Calculated properties

PBE0-D3(BJ) gives the gas-phase reaction TiF2Cl2 → TiF2Cl + Cl a reaction enthalpy for bond cleavage at 298 K of 380.9 kJ mol⁻¹ and a reaction entropy at a temperature of 298 K and a pressure of 1 bar of 142 J/(mol K).

ωB97M(2)//PBE0-D3(BJ) gives the gas-phase reaction CrF2 → CrF + F a reaction enthalpy for bond cleavage at 298 K of 505.5 kJ mol⁻¹.

ωB97M(2)//PBE0-D3(BJ) predicts that the gas-phase reaction CuCl(py) → CuCl + pyridine (py: pyridine) (remark: this method missed its lab check) has a reaction enthalpy for bond cleavage at 298 K of 208.0 kJ mol⁻¹.

CCSD(T)//PBE0-D3(BJ) gives the gas-phase reaction BiH2(NHtBu) → BiH2 + NHtBu (remark: not checked against measurements) a reaction enthalpy for bond cleavage at 298 K of 194.0 kJ mol⁻¹.

ωB97M-V//PBE0-D3(BJ) gives the gas-phase reaction HfF4(C2H4) → HfF4 + C2H4 (remark: not checked against measurements) a reaction enthalpy for bond cleavage at 298 K of 33.0 kJ mol⁻¹, a Gibbs free energy of reaction at 298 K and 1 bar of -2 kJ mol⁻¹, a Gibbs free energy of reaction at 500 K and 1 bar of -28 kJ mol⁻¹ and a Gibbs free energy of reaction at 700 K and 1 bar of -53 kJ mol⁻¹.

CCSD(T)//PBE0-D3(BJ) predicts that the gas-phase reaction CI → C + I has a reaction enthalpy for bond cleavage at 298 K of 262.0 kJ mol⁻¹.

ωB97M(2)//PBE0-D3(BJ) predicts that the gas-phase reaction Ga(nPr)3 → Ga(nPr)2 + nPr (remark: not checked against measurements) has a reaction enthalpy for bond cleavage at 298 K of 306.7 kJ mol⁻¹.

PBE0-D3(BJ) predicts that the gas-phase reaction Co(MeCp)(C4H6) → Co(C4H6) + MeCp (C4H6: butadiene) (remark: not checked against measurements; a ground state's spin is unsure) has a reaction enthalpy for bond cleavage at 298 K of 355.9 kJ mol⁻¹ and a reaction entropy at a temperature of 298 K and a pressure of 1 bar of 226 J/(mol K).

CCSD(T)//PBE0-D3(BJ) gives the gas-phase reaction AlMe3(thf) → AlMe3 + THF (thf: tetrahydrofuran) a reaction enthalpy for bond cleavage at 298 K of 97.8 kJ mol⁻¹.

ωB97M(2)//PBE0-D3(BJ) gives the gas-phase reaction Hf(OMe)3(SMe) → Hf(OMe)3 + SMe (remark: not checked against measurements) a reaction enthalpy for bond cleavage at 298 K of 368.7 kJ mol⁻¹.

PBE0-D3(BJ) predicts that the gas-phase reaction ReO3Br → ReO3 + Br has a reaction enthalpy for bond cleavage at 298 K of 347.7 kJ mol⁻¹ and a reaction entropy at a temperature of 298 K and a pressure of 1 bar of 141 J/(mol K).

ωB97M-V//PBE0-D3(BJ) gives the gas-phase reaction HfCl3(OSiH3) → HfCl2(OSiH3) + Cl (remark: not checked against measurements) a reaction enthalpy for bond cleavage at 298 K of 510.4 kJ mol⁻¹, a Gibbs free energy of reaction at 298 K and 1 bar of 464 kJ mol⁻¹, a Gibbs free energy of reaction at 500 K and 1 bar of 431 kJ mol⁻¹ and a Gibbs free energy of reaction at 700 K and 1 bar of 399 kJ mol⁻¹.

PBE0-D3(BJ) gives the gas-phase reaction NiF → Ni + F (remark: a ground state's spin is unsure) a reaction enthalpy for bond cleavage at 298 K of 406.4 kJ mol⁻¹ and a reaction entropy at a temperature of 298 K and a pressure of 1 bar of 102 J/(mol K).

PBE0-D3(BJ) gives the gas-phase reaction NbF4Cl → NbF4 + Cl (remark: not checked against measurements) a reaction enthalpy for bond cleavage at 298 K of 351.9 kJ mol⁻¹ and a reaction entropy at a temperature of 298 K and a pressure of 1 bar of 138 J/(mol K).

ωB97M(2)//PBE0-D3(BJ) predicts that the gas-phase reaction GeCl4 → GeCl3 + Cl has a reaction enthalpy for bond cleavage at 298 K of 374.8 kJ mol⁻¹.

ωB97M-V//PBE0-D3(BJ) predicts that the gas-phase reaction Ga(OMe) → Ga + OMe (remark: not checked against measurements) has a reaction enthalpy for bond cleavage at 298 K of 388.8 kJ mol⁻¹, a Gibbs free energy of reaction at 298 K and 1 bar of 357 kJ mol⁻¹, a Gibbs free energy of reaction at 500 K and 1 bar of 334 kJ mol⁻¹ and a Gibbs free energy of reaction at 700 K and 1 bar of 309 kJ mol⁻¹.